DFT results

HSE06 hybrid DFT run on Zr3TiN4 (zirconium titanium nitride) (space group I4/mmm), (100) facet, film 6.7 angstroms in thickness finished: calculated band gap Eg = 0.00 eV